Computed values

1. monoclinic Ca[B(OH)4]2·2H2O (P2/c): r²SCAN+rVV10 d_NN(H–O) 0.97 angstrom, d_NN(B–O) 1.46 angstrom, d_NN(Ca–O) 2.36 angstrom
2. Ca6Pt2In (Immm): r²SCAN d_NN(Ca–Pt) 2.90 angstrom, d_NN(Pt–In) 2.97 angstrom, d_NN(Ca–In) 3.32 angstrom
3. monoclinic Cs2GaNpBr6 (C2/m): r²SCAN+rVV10 d_NN(Np–Br) 2.88 angstrom, d_NN(Ga–Br) 2.99 angstrom, d_NN(Cs–Br) 3.58 angstrom
4. monoclinic Sc4SbTeSe2 (P2/m): r²SCAN d_NN(Sc–Se) 2.70 angstrom, d_NN(Sc–Sb) 2.90 angstrom, d_NN(Sc–Te) 2.97 angstrom
5. monoclinic Ni4Rh3 (C2/m): r²SCAN d_NN(Ni–Rh) 2.51 angstrom
6. orthorhombic Nb2CoRh5 (Amm2): r²SCAN d_NN(Co–Rh) 2.67 angstrom, shortest Rh–Rh distance 2.67 angstrom, d_NN(Nb–Rh) 2.68 angstrom
7. tetragonal La2Ni4ZnSi3 (P-4m2): r²SCAN d_NN(Ni–Si) 2.36 angstrom, d_NN(Ni–Zn) 2.41 angstrom, d_NN(La–Ni) 3.14 angstrom
8. tetragonal Sr2CuGa3Sn4 (P-4m2): r²SCAN d_NN(Ga–Sn) 2.66 angstrom, d_NN(Cu–Sn) 2.75 angstrom, d_NN(Sr–Cu) 3.46 angstrom
9. Mg6InSn12 (R-3): r²SCAN d_NN(Mg–Sn) 3.04 angstrom, d_NN(In–Sn) 3.13 angstrom
10. monoclinic Ra2Cu(PO4)2 (C2/m): r²SCAN d_NN(P–O) 1.52 angstrom, d_NN(Cu–O) 1.95 angstrom, d_NN(Ra–O) 2.71 angstrom
11. tetragonal Pt4Si (P4/nmm): r²SCAN d_NN(Pt–Si) 2.41 angstrom, shortest Pt–Pt distance 2.79 angstrom
12. tetragonal Sc11Si10 (I4/mmm): r²SCAN shortest Si–Si distance 2.39 angstrom, d_NN(Sc–Si) 2.62 angstrom
13. tetragonal DyFe2Si2 (I4/mmm): r²SCAN shortest Si–Si distance 2.38 angstrom, d_NN(Fe–Si) 2.39 angstrom, d_NN(Dy–Si) 2.97 angstrom
14. triclinic Ga9As8N (P1): r²SCAN d_NN(Ga–N) 2.01 angstrom, d_NN(Ga–As) 2.39 angstrom
15. monoclinic C15H11AsOS2 (Cc): r²SCAN+rVV10 d_NN(C–H) 1.08 angstrom, d_NN(C–O) 1.36 angstrom, shortest C–C distance 1.37 angstrom, d_NN(C–S) 1.71 angstrom, d_NN(C–As) 1.95 angstrom
16. La5Mg4Cu (P4/mmm): r²SCAN d_NN(La–Cu) 3.18 angstrom, d_NN(La–Mg) 3.42 angstrom
17. orthorhombic Ir2NbSi (Cmcm): r²SCAN d_NN(Ir–Si) 2.38 angstrom, d_NN(Nb–Si) 2.63 angstrom
18. Ca4Cu5Si3 (Cm): r²SCAN d_NN(Cu–Si) 2.42 angstrom, d_NN(Ca–Cu) 2.87 angstrom, d_NN(Ca–Si) 2.97 angstrom
19. rhombohedral Sc6PoO12 (R-3): r²SCAN d_NN(Po–O) 2.03 angstrom, d_NN(Sc–O) 2.05 angstrom
20. KPdInCl6 (P312): r²SCAN+rVV10 d_NN(Pd–Cl) 2.52 angstrom, d_NN(In–Cl) 2.53 angstrom, d_NN(K–Cl) 3.07 angstrom
21. Na4CeO4 (C2/m): r²SCAN d_NN(Ce–O) 2.20 angstrom, d_NN(Na–O) 2.30 angstrom
22. orthorhombic CaAu2Ga (Pnma): r²SCAN d_NN(Au–Ga) 2.58 angstrom, d_NN(Ca–Au) 3.13 angstrom
23. monoclinic TaW2 (C2/m): r²SCAN shortest W–W distance 2.73 angstrom, d_NN(Ta–W) 2.78 angstrom
24. Tl3TiOF5 (P1): r²SCAN d_NN(Ti–O) 1.73 angstrom, d_NN(Ti–F) 1.91 angstrom, d_NN(Tl–F) 2.59 angstrom, d_NN(Tl–O) 2.65 angstrom